{"formula": "Sr2RuRhSi2", "sg": "P-4m2", "case": "Ge substituting for Si, 6.25% Ge", "xc": "HSE06 hybrid DFT", "remark": "doubtful: it relaxed to a cell whose proportions differ from the given one's by over 8%", "density of states within about 0.4 eV of the Fermi energy [states/eV per atom]": 0.443}
{"formula": "intermetallic VFePtPd (100) surface", "sg": "I-4m2", "case": "5.6-Å-thick slab", "xc": "r²SCAN+rVV10", "remark": "doubtful: it includes the strain energy of another functional's geometry", "surface energy σ [J/m^2]": 2.7}
{"formula": "scandium rhodium phosphide ScRh6P4", "sg": "P-6", "case": "Ag atom occupying a Rh lattice site (11-fold site), on 1 of 18 sublattice sites", "xc": "DFT (PBEsol)", "density of states within about 0.4 eV of the Fermi energy [states/eV per atom]": 0.451}
{"formula": "graphite (C)", "sg": "P63/mmc", "case": "Co substituting for C (site 1 of 2), 6.25% Co", "xc": "rev-vdW-DF2", "remark": "doubtful", "unit-cell parameter c [Å]": 6.690}
{"formula": "platinum telluride Pt2Te3", "sg": "R-3m", "case": "Cd atom occupying a Pt lattice site (next to 3 Pt and 3 Te), on 1 of 16 sublattice sites", "xc": "HSE06+D3(BJ)", "density of states within about 0.4 eV of the Fermi energy [states/eV per atom]": 0.235}
{"formula": "tin(II) oxide (SnO)", "case": "N atom occupying an O lattice site in a sheet, dopant: N, 5.56%", "xc": "r2SCAN meta-GGA", "vacuum work function [eV]": 5.2}
{"formula": "AgCu2", "sg": "Fd-3m", "xc": "DFT-LDA", "density of states within about 0.4 eV of the Fermi energy [states/eV per atom]": 0.292}
{"formula": "yttrium copper oxide YCuO3", "sg": "Pbcm", "case": "Ag atom occupying a Cu lattice site, on 1 of 8 sublattice sites", "xc": "DD-r²SCANH", "calculated largest energy gap near the Fermi level [eV]": 2.739, "calculated occupied-unoccupied gap [eV]": 2.739}
{"formula": "Ru3RhAl4", "sg": "I4/mmm", "case": "(100) surface, 4.2 Å film", "xc": "HSE06 hybrid DFT", "remark": "doubtful: it includes the strain energy of another functional's geometry", "surface energy σ [J/m^2]": 2.6}
{"formula": "radium aluminum telluride RaAl2Te4", "sg": "I422", "case": "Y atom occupying a Ra lattice site, on 1 of 4 sublattice sites", "xc": "r²SCAN+rVV10", "remark": "doubtful", "net spin magnetisation per cell [μB]": 0.499, "maximum local spin moment [μB]": 0.180}
{"formula": "M'-type gadolinium orthotantalate (010) surface", "case": "16.4-Å-thick slab", "xc": "DFT (PBEsol)", "total magnetic moment per atom [μB/atom]": 1.2}
{"formula": "intermetallic La2Ni2Ga (100) surface", "sg": "Cmmm", "case": "7.9-Å-thick slab", "xc": "HSE06 hybrid DFT", "calculated band gap [eV]": 0.0}
{"formula": "Sc5PtIn4", "sg": "P4/mmm", "xc": "PET-OMat-S (machine-learned potential)", "heat of formation [eV/atom]": -0.6}
{"formula": "intermetallic CaZn2", "sg": "P63/mmc", "case": "Al atom occupying a Zn lattice site (6-fold site), on 1 of 24 sublattice sites", "xc": "r2SCAN meta-GGA", "a [Å]": 5.558, "unit-cell parameter c [Å]": 8.769, "average nearest-neighbor distance at the 6-coordinate dopant site [Å]": 2.729, "relative change in mean atomic volume [%]": 0.347}
{"formula": "ordered PdSe0.75S1.25", "sg": "P3m1", "xc": "DFT-LDA", "density of states within about 0.4 eV of the Fermi energy [states/eV per atom]": 0.368}
{"formula": "calcium hafnium oxide Ca2HfO4", "sg": "Pbam", "case": "(100) surface, 14.2-Å-thick slab", "xc": "mTASK", "electron affinity χ [eV]": 0.7}